Computed values

reaction Ir(Me-amd)(CO)2* → Ir(CO)2* + Me-amd* on Ir(111) precovered with 11.2 Al per nm², 1.61 nm² cell, Me-amd: N,N'-dimethylacetamidinate by r2SCAN+rVV10//rev-vdW-DF2 (remark: the same calculation in rev-vdW-DF2 missed its lab check on clean surfaces' barriers; the surface itself rearranges; an adsorbed state may be short-lived; the search may have missed a lower arrangement of the layer) → forward activation barrier from the adsorbed reactant 0.14 eV
Rh(hfac)(CO)$_2$* → Rh(CF$_3$C(O)CC(CF$_3$)O)(CO)$_2$* + H* step on a rhodium(111) surface precovered with 4.5 C$_2$H$_5$ per nm², 1.57 nm² cell, hfac: hexafluoroacetylacetonate by RPBE//rev-vdW-DF2 (remark: the barrier may be too high, as the path starts above the reactants' lowest state; the reactant is unbound in this method, so this means little) → forward activation barrier from the adsorbed reactant 2.58 eV
*MoI$_4$ → *MoI$_3$ + *I on CH$_3$*-precovered Mo(110), 7.1 CH$_3$* nm⁻², cell cross-section 1.12 nm^2 by RPBE//rev-vdW-DF2 (remark: the layer rearranges into a higher form than its reference, and a lower one may exist; an adsorbed state may be short-lived; the reactant is unbound in this method, so this means little) → forward activation barrier from the adsorbed reactant 0.58 eV
reaction N2H4* → 2 NH2* on Ru(10-15) precovered with 1.2 chd per nm², 1.69 nm² cell, chd: 1,3-cyclohexadiene by optB88-vdW//rev-vdW-DF2 (remark: the same calculation in rev-vdW-DF2 missed its lab check on clean surfaces' barriers) → forward activation barrier from the adsorbed reactant 0.17 eV, transition-state energy relative to the separately adsorbed products 2.70 eV